| compound | symmetry | case | functional | remark | result |
|---|---|---|---|---|---|
| TaHfS2Te2 | P3m1 | - | DFT (LDA) | doubtful: it includes the strain energy of another functional's geometry | formation enthalpy -0.96 eV atom⁻¹ |
| BaGaAl | P4/nmm | (100) surface, 11.1 Å film | hybrid DFT (HSE06) | - | calculated VBM–CBM gap 0.00 eV |
| SrSm$_{2}$Al$_{2}$O$_{7}$ | I4/mmm | N$_{\mathrm{O}}$ (site 3 of 3), 14.3% N doping | DFT (r2SCAN) | - | total spin moment per cell 11 μB; largest atomic spin magnetic moment 4.931 μB |
| Ba$_{2}$Pd$_{4}$Zn$_{3}$Ga | P-4m2 | Ga$_{\mathrm{i}}$[0], supercell size: 30 atoms | DFT-PBEsol | - | electronic density of states near the Fermi level (within about 0.4 eV) 0.454 states/eV per atom |
| Ba2Cu4Zn5 | C2/m | (100) surface, 10.2 Å film | rev-vdW-DF2 | - | calculated VBM–CBM gap 0.00 eV |
| SrPdAuSn$_{2}$ | Cmme | - | SG4 | - | electronic density of states near the Fermi level (within about 0.4 eV) 0.433 states/eV per atom |
| K$_{5}$H$_{4}$F | Immm | (100) surface plane, 3.9 Å thick | DFT (LDA) | - | electron affinity 1.09 eV |
| PdF$_{4}$ | I4$_{1}$md | Ag$_{\mathrm{Pd}}$, 1 out of 8 | r2SCAN+D3(BJ)-ATM | - | substitutional energy 2.38 eV |
| CaRuB | P4/nmm | - | DFT-PBEsol | - | average volume per atom 20.8 Å³/atom |
| CrNi$_{6}$Sb | P4/mmm | Fe$_{\mathrm{Ni}}$ (next to 2 Cr, 8 Ni and 2 Sb), 1 out of 24 | DFT (r2SCAN) | - | electronic density of states near the Fermi level (within about 0.4 eV) 0.891 states/eV per atom; spin polarization around the Fermi energy 11.39 %; total spin moment per cell 24.08 μB; largest atomic spin magnetic moment 3.095 μB |
| Y$_{2}$CuGa | P4/mmm | - | mBEEF | doubtful: it includes the strain energy of another functional's geometry | formation enthalpy -0.48 eV atom⁻¹ |
| Fe$_{6}$Co$_{4}$PdNi | P2/m | Pd$_{\mathrm{Co}}$[0] (site 1 of 2), supercell size: 24 atoms | DFT (r2SCAN) | - | electronic density of states near the Fermi level (within about 0.4 eV) 0.719 states/eV per atom; spin polarization around the Fermi energy -65.03 %; total spin moment per cell 51.07 μB; largest atomic spin magnetic moment 3.106 μB |
| KCrOsO$_{6}$ | P312 | (11-20) surface plane, 7.6 Å thick | hybrid DFT (HSE06) | not the ground state | calculated VBM–CBM gap 0.88 eV |
| GaAl$_{3}$N$_{3}$As | P3m1 | (11-20) surface plane, 6.5 Å thick | v2-sregTM | - | calculated minimum vertical band gap 0.972 eV |
| IrPtGe | F-43m | Pt$_{\mathrm{i}}$[0], supercell size: 24 atoms | hybrid DFT (HSE06) | - | electronic density of states near the Fermi level (within about 0.4 eV) 0.274 states/eV per atom |
| Sr$_{2}$GdRuO$_{6}$ | P2$_{1}$/c | Gd$_{\mathrm{Ru}}$[0], 40-atom supercell, elemental reference states | DFT-PBEsol | not the ground state | formation enthalpy -3.50 eV |